DFT results

ruthenium deposition on Ru(0001) via successive (η6-PhEt)Ru(η4-butadiene) and H2 thermal ALD half-cycles (doses: 10 Pa for 2 s then 100 Pa for 10 s, with 5 s purges, PhEt: ethylbenzene) was studied in a mean-field microkinetic model on RPBE//rev-vdW-DF2 (worse than guessing on published processes) (remark: this model missed its lab check; the precursor already loosens a ligand as it lands; the model has no sink for the precursor's carbon, so any that stays limits growth; no growth of Ru, with solid C favoured; that may be false, as this functional puts deposition too far uphill), where its net Ru deposition per ALD cycle at 100 °C equals 0.00 atoms/nm² and its net Ru deposition per ALD cycle at 200 °C equals 0.017 atoms/nm².